Simulation summary

crystal; symmetry; functional; resistivity times mean free path along worst axis [×10⁻¹⁶ Ω m²]
ScTi₄Zn₅; P4/mmm, #123; DFT-r2SCAN; 49.0